Simulation summary

Co [Fm-3m, No. 225], vacancy-trapped phosphorus, ferromagnetic state, P–Co coordination number 12 by PBEsol on rescaled RPBE geometries (remark: not checked against measurements) → binding energy E_b between the vacancy and the P interstitial (zero-point vibrations omitted, positive if binding is favourable) 4.47 eV, energy released on trapping interstitial phosphorus at the vacancy (positive if exothermic, with RPBE zero-point correction) 4.51 eV
WC [P-6m2, No. 187], one P atom captured by the W monovacancy, P coordinated by 3 C and 1 W by r2SCAN+rVV10 on rescaled r2SCAN geometries (remark: not checked against measurements; the small cell strains the interstitial, raising its energy) → binding energy E_b between the vacancy and the P interstitial (zero-point vibrations omitted, positive if binding is favourable) 6.96 eV, E_b(P–vacancy) for interstitial P (positive = bound, incl. r²SCAN ZPE) 7.01 eV